{"compound": "beryllium zinc sulfide Be2Zn3S5", "space_group": "#160", "method": "r²SCAN+D4", "hole mass (harmonic mean over directions) [m_e]": 0.521}
{"compound": "Cd1 Pb1 S1 Se1", "space_group": "#160", "method": "DFT-LDA", "hole mass (harmonic mean over directions) [m_e]": 0.396}